First-principles data

DFT (r2SCAN) predicts that an O atom (neighbours Ga at 1.81 Å (which has 4 O), Zn at 1.92 Å (4 O), Ga at 1.97 Å (3 O); 3.49 Å from the defect) at an O vacancy with one H 3.1 Å away (charge -1; as H on metal; the missing O was bonded to 3 Ga; the metals nearest to the vacant site are Ga at 1.6 Å, Ga at 2.3 Å, Ga at 2.6 Å, Ga at 3.0 Å and Zn at 3.2 Å) in a-In–Ga–Zn–O with cation ratio In:Ga:Zn = 1:4:1 (remark: such values missed their lab check; a learned potential made the glass; it may ionize in a larger cell; metals trap two of the electrons, and in HSE06 such forms are almost never as stable as charge +1; includes a lasting rearrangement of the glass; the sign means little, as η is near 1) has a ¹⁷O NMR quadrupolar coupling parameter C_Q of 5.54 MHz and a ηQ of 0.99.
PBEsol ΔSCF on r²SCAN+rVV10 geometries predicts that a C atom (in C11H10Co2O5; bonded to O and Co; one of 5 alike) of the adsorbed product of the step CCTBA → CO* + C11H10Co2O5* (CCTBA dissociates at its Co-C bond) on adsorbate-free Al (111) facet (adsorption density 0.91 nm⁻²) (remark: not checked against measurements; the product may have lower forms) has a core-level C 1s binding-energy shift (relative to C bonded to O and Co in gaseous CCTBA, a mean over 6 such atoms, after adding the adsorbate-free surface's work function) of -2.55 eV.
HSE06 ΔSCF on r²SCAN+rVV10 geometries predicts that an N atom (bonded to 2 C and Si, and to Hf of the surface) of intact adsorbed SiH3(NEt2) on surface-hydroxylated m-HfO2(-111) (2.3 OH_t and 2.3 OH_br per nm²) (adsorption density 0.76 nm⁻²) (remark: its lab check passed, but had no case like this) has a N 1s binding energy (referenced to the vacuum level of the adsorbate-free surface, calibrated to one measured line) of 403.10 eV.
r²SCAN-D4/SMD//B3LYP-D4 gives the cleavage of the Si–O bond in Si(OH)3-OH by aqueous HF2⁻ (1 M etchant, 4 more waters treated explicitly, associative channel) (remark: this method missed its lab check; in ωB97M-V/SMD it lies below a neighboring minimum, so is no barrier from that side) a ΔG(separated reactants → TS2) at 25 °C (H transfer) of 21.9 kJ/mol.
r²SCAN+rVV10 gives the reaction NH3 → NH2* + H* (dissociative adsorption) on bare InAs(110) surface (A = 1.57 nm² per surface cell) a zero-point correction to Ea from the adsorbed state of -0.23 eV, a ZPE contribution to the saddle-point energy relative to the separated reactants of -0.12 eV, a zero-point energy correction to the adsorption energy before reaction of 0.11 eV and a ΔZPE of reaction (separated reactants → product) of -0.08 eV.
DFT (r2SCAN) predicts that Os solute in TaSi2 (space group P6222) (Δμi ≤ 0 and vacancy E_f ≥ 0 as the only bounds on the rich limits, no limits from other compounds) (remark: not checked against measurements) has a Ta-rich equilibrium activation enthalpy of interstitial diffusion, with its most stable site as the zero of energy of 4.28 eV and a Si-rich equilibrium activation enthalpy of interstitial diffusion, with its most stable site as the zero of energy of 5.65 eV.
HSE06 ΔSCF on r²SCAN+rVV10 geometries predicts that an O atom (bonded to H and C, and to 2 La of the surface) of intact adsorbed HCOOH on bare hexagonal La2O3(0001) (coverage 0.83 per nm²) (remark: not checked against measurements; at best metastable, as a reacted form is lower; a bond of the surface opens; a little less sure, as it converged slowly) has an O 1s binding energy shift relative to O bonded to H and C in gas-phase HCOOH of -3.74 eV.
hybrid DFT (HSE06) predicts that a Be substitutional on Sb (Be_Sb) in alpha-Sb2Te3 (remark: this method missed its lab check) has a highest stable charge state of 0.00 e and a q_min (lowest stable charge state) of -1 e.
r²SCAN with half a core hole gives an O atom (neighbours Ga at 1.88 Å (which has 4 O), Ga at 1.90 Å (5 O), Zn at 1.96 Å (4 O)) in a-In–Ga–Zn–O with cation ratio In:Ga:Zn = 2:1:3 (sample 3, generated by quenching, no defect introduced, smeared by 1 eV, energy axis anchored to the peak position measured for ZnO) (remark: not checked against measurements; a learned potential made the glass) an O K-edge XANES peak height (absolute cross section, peak 1 of 2) of 1.11 Mb and a σ_peak (O K-edge, 2nd of 2 peaks) of 0.99 Mb.
r²SCAN+rVV10 predicts that the P21/c monoclinic phase of ZrO2 with Ga dopants on 9.38% of cation sites and V co-dopants on 9.38% (unstressed, disorder represented by a single Zr26Ga3V3O64 quasirandom cell) has an effective CN of Ga of 4.9, a mean bond length around Ga of 1.949 Å, an effective CN of Zr of 6.3, a mean bond length around Zr of 2.123 Å, an effective CN of V of 4.4 and a mean bond length around V of 1.802 Å.
PBEsol ΔSCF on HSE06 geometries gives a Hf atom (bonded to 6 O at 1.99 to 2.59 Å and 1 H at 2.03 Å; bonded to the added H; 0.8 Å into the orthorhombic Hf0.5Zr0.5O2 from the interface) at an O vacancy with added 2 H (charge +2; at the interface) in a stack of orthorhombic Hf0.5Zr0.5O2(100) on amorphous SiO2 (remark: atoms' shifts narrowly missed their lab check; one small model of the interface; the alloy is an ordered stand-in; the frozen core made Hf's shifts 21% too large in test molecules) a Hf 4f core-level binding-energy shift relative to the mean line inside the defect-free orthorhombic Hf0.5Zr0.5O2 of 0.56 eV, a Hf 4f initial-state shift relative to the mean line in orthorhombic-phase Hf0.5Zr0.5O2 without the defect of 0.48 eV and a final-state relaxation contribution to the Hf 4f binding energy shift relative to the average for atoms inside pristine orthorhombic Hf0.5Zr0.5O2 of 0.08 eV.
DFT (r2SCAN) gives GeTe (space group R3m) (polar rhombohedral structure, uniaxial tension along [10-11], other stresses relaxed) a Ge-Te bond length (most elongated bond of this type) under a tensile strain of 12.5% of 3.669 Å, a Ge-Te bond length (most elongated bond of this type) under a tensile strain of 13.8% of 3.711 Å, a Ge-Te bond length (most elongated bond of this type) under a tensile strain of 15% of 3.753 Å and a Ge-Te bond length (most elongated bond of this type) under a tensile strain of 17.5% of 3.851 Å.
LAK on r²SCAN geometries gives a Ga atom (bonded to 4 O at 1.82 to 1.87 Å) in amorphous In-Ga oxide (In:Ga = 1:2) (defect-free, quenched sample 4) (remark: such values missed their lab check; a learned potential made the glass) a ⁷¹Ga quadrupole coupling C_Q (eQV_zz/h) of -19.1 MHz.
HSE06-D3(BJ)//r²SCAN+rVV10 predicts that the reaction O-Zr(C5H5)(OH)2* + H2O → O-Zr(OH)3* + CpH (co-reactant's ligand exchange; following O-H* + ZrCp(NMe2)3 → O-Zr(C5H5)(NMe2)2* + HNMe2 and then O-Zr(C5H5)(NMe2)2* + H2O → O-Zr(C5H5)(NMe2)(OH)* + HNMe2 and then O-Zr(C5H5)(NMe2)(OH)* + H2O → O-Zr(C5H5)(OH)2* + HNMe2; the grafted Zr is bonded to one O of the surface) on α-cristobalite SiO2(101) with 4.9 single silanols per nm² (1.63 nm² cell) (remark: r2SCAN+rVV10 missed its lab check on barriers; a higher saddle may lie on the way; a lower path may exist) has an Ea (from the adsorbed state) of 1.19 eV, a transition state energy ETS referenced to the non-interacting reactants of 0.49 eV, a transition-state energy relative to the adsorbed products of 0.60 eV and an overall energy barrier including desorption (largest rise from any state to a subsequent one) of 1.19 eV.
DD-PBE0 on HSE06 geometries predicts that B on Al's site next to B on Al's site in wurtzite AlN (space group P63mc) (charge -1, spin 1/2, about C1 symmetry, nucleus: Al with 4 N at 1.88 to 2.01 Å, 3.18 Å from the atom with the most spin) (remark: this charge is never the stable one; the isotropic part lacks core polarization) has an isotropic hyperfine parameter a for ²⁷Al of 83.0 MHz and a ²⁷Al anisotropic hyperfine constant b (A∥ = a + 2b) of 3.11 MHz.
DFT (r2SCAN) gives an O vacancy near the interface of Hf0.5Zr0.5O2 on SiO2 on Si(001) (0.6 Å into the amorphous SiO2 from interface 2, the first interface of SiO2 with Hf0.5Zr0.5O2, at a site bonded to 2 Si) (remark: one site in one model; the carrier is trapped on other atoms nearby; not converged with the cell's size; the same calculation in HSE06 missed its lab check) an effective correlation energy U for defect charge q = +1 of -2.58 eV.